SevenNet-l3i5 (machine-learned potential) run on CrPt5 (P-62m) (remark: not the ground state) finished: formation energy = -0.12 eV/atom
r2SCAN run on W3Se2Te4 (P3m1) (remark: doubtful: it includes the strain energy of another functional's geometry) finished: formation energy = -0.22 eV/atom
LDA run on defect stannite zinc indium selenide (I-42m) (remark: doubtful: it includes the strain energy of another functional's geometry) finished: formation energy = -0.54 eV/atom
r2SCAN run on Zn2TiGeO6 (R3) finished: formation energy = -2.17 eV/atom
optB86b-vdW run on In5As2P3 (R3m) (remark: doubtful: it includes the strain energy of another functional's geometry) finished: formation energy = -0.18 eV/atom
PET-OMat-S (machine-learned potential) run on BaPdZn2Si (I4mm) finished: formation energy = -0.41 eV/atom
HSE06 run on Mg2Pd2Al (Immm) (remark: doubtful: it includes the strain energy of another functional's geometry) finished: formation energy = -0.77 eV/atom
r2SCAN run on GaAl2Sb3 (C2221) finished: formation energy = -0.26 eV/atom
PBEsol run on IrCuAl4 (I422) finished: formation energy = -0.43 eV/atom
PBEsol run on Ga3Al2As4Sb (Imm2) finished: formation energy = -0.29 eV/atom
r2SCAN+D3(BJ) run on antifluorite sodium sulphide (Fm-3m) (remark: doubtful: it includes the strain energy of another functional's geometry) finished: formation energy = -1.34 eV/atom; vs experiment: formation enthalpy -372 kJ/mol (cubic, 298 K)
HSE06 run on ZrMoSe2Te2 (P2/m) (remark: doubtful: it includes the strain energy of another functional's geometry) finished: formation energy = -0.75 eV/atom
r2SCAN+D3(BJ) run on Sr2AuP (Fm-3m) (remark: doubtful: it includes the strain energy of another functional's geometry) finished: formation energy = -1.06 eV/atom
r2SCAN run on Y2Si3Ge (C2221) finished: formation energy = -0.56 eV/atom
r2SCAN run on Mg2Cd2SeS3 (Pmm2) finished: formation energy = -1.15 eV/atom
HSE06 run on TaMo2Ga (P4/mmm) finished: formation energy = -0.10 eV/atom
HSE06 run on TiMo5Si4 (P4/mmm) finished: formation energy = -0.11 eV/atom
MACE-MPA-0 (machine-learned potential) run on YAgSe2 (C2/m) finished: formation energy = -1.23 eV/atom
LDA run on AgCs2GaF6 (P-3m1) (remark: doubtful: it includes the strain energy of another functional's geometry) finished: formation energy = -2.54 eV/atom
LAK run on silver astatide (AgAt) (F-43m) finished: formation energy = -0.53 eV/atom
LDA run on CsInBr2 (R-3m) finished: formation energy = -1.46 eV/atom
HSE06 run on FrAgCuPo2 (I-4m2) finished: formation energy = -0.33 eV/atom
SevenNet-0 (machine-learned potential) run on ZrNbN2 (Pmma) finished: formation energy = -1.36 eV/atom
HSE06 run on Na2ZnGeTe4 (I-4) finished: formation energy = -0.59 eV/atom
SevenNet-0 (machine-learned potential) run on CsTcF6 (Fm-3m) finished: formation energy = -2.35 eV/atom
LDA run on YAuSi (P63mc) (remark: doubtful: it relaxed to a cell whose proportions differ from the given one's by over 8%) finished: formation energy = -0.94 eV/atom
HSE06 run on LaY2In (P4/mmm) finished: formation energy = -0.31 eV/atom
PET-OMat-S (machine-learned potential) run on KGeAs (P3m1) finished: formation energy = -0.31 eV/atom
PBEsol run on Al3BN2P2 (P-4m2) finished: formation energy = -0.77 eV/atom
r2SCAN run on Ba2S3 (P-1) finished: formation energy = -1.88 eV/atom
OFR2 run on TaNi3 (Pm-3m) finished: formation energy = -0.19 eV/atom
PBEsol run on K2Cd2OSe2 (C2/m) finished: formation energy = -1.00 eV/atom